Simulation summary

With r2SCAN+rVV10, we obtain for a Br atom (bonded to Ga; accepting an H bond from O; one of 3 alike) of intact adsorbed GaBr3 on OH-terminated α-cristobalite SiO₂(101) bearing 4.9 single Si–OH groups per square nanometer (adsorption density 0.61 nm⁻²) a bromine–gallium bond length of 2.31 Å, a hydrogen-bond distance to the H of the donor O–H group of 2.44 Å and a vertical position with respect to the top non-H surface atom prior to adsorption of 2.4 Å.